Simulation summary

Q: What does DFT (PBEsol) give for As1 Mg1 P1 Si1 (R3m) (+3% biaxial strain parallel to (0001))?
A: The density of electronic states g(E) within roughly 0.2 eV on either side of the Fermi level is 0.336 states/eV per atom, the avg. Fermi velocity v_F is 2.991 10⁵ m/s and the avg. in-plane stress (+ = tension) is 2.598 GPa.

Q: What does GW (G₀W₀@LDA) give for ordered Ga0.5Al0.5As (P3m1)?
A: The computed minimum vertical band gap is 1.252 eV.